First-principles data

Compound & System & Method & Remark & Result \\
\hline
O vacancy with added NH near the interface of amorphous Al2O3 on amorphous InGaZnO4 & 5.1 Å into the amorphous Al2O3 from interface 1 & DFT-r2SCAN & one site in one model; one charge is only metastable; the glass itself may hold the carrier; the passivant doesn't stay bonded at the defect; the same calculation in HSE06 missed its lab check & ε(+1/0) − E_VBM, a-InGaZnO4 -0.32 eV \\
C on O's site with added F near the interface of amorphous SiO2 on amorphous InGaZnO4 (model 2) & 2.0 Å into the amorphous InGaZnO4 from interface 1 & TASK & one site in one model; the glass itself may hold the carrier; includes a wider rearrangement of the stack; the same calculation in HSE06 missed its lab check & ε(+3/+1) − E_VBM, a-InGaZnO4 1.82 eV \\
near-interfacial V_O in an amorphous HfO2/InGaZnO4 bilayer, both layers amorphous & 2.7 Å into the amorphous InGaZnO4 from interface 1, at a site bonded to 1 Ga + 1 In + 1 Zn & HISS & one site in one model; a metastable level in HSE06; the glass itself may hold the carrier; the same calculation in HSE06 missed its lab check & ε(+1/0) − E_VBM, a-InGaZnO4 3.13 eV \\